Compound; Method; Remark; Result
gas-phase reaction SnH2(NMe3) → SnH2 + NMe3; r2SCAN-D4//PBE0-D3(BJ); not checked against measurements; BDE at 298 K 108.0 kJ/mol
gas-phase reaction CoI(CO)4 → Co(CO)4 + I; ωB97M-V//PBE0-D3(BJ); unsure, as CCSD(T) disagrees; "BDE at 298 K 139.1 kJ/mol; ΔrG (298 K, 1 bar) 96 kJ/mol; ΔrG (500 K, 1 bar) 67 kJ/mol; ΔrG (700 K, 1 bar) 37 kJ/mol"
gas-phase reaction Al(NH2)(NMe2)2 → Al(NMe2)2 + NH2; ωB97M(2)//PBE0-D3(BJ); not checked against measurements; BDE at 298 K 449.2 kJ/mol
gas-phase reaction Hf(SiH3)(NMe2)3 → Hf(NMe2)3 + SiH3; PBE0-D3(BJ); not checked against measurements; "BDE at 298 K 293.8 kJ/mol; molar reaction entropy Δ_rS_m at 298 K and 1 bar 164 J/(mol K)"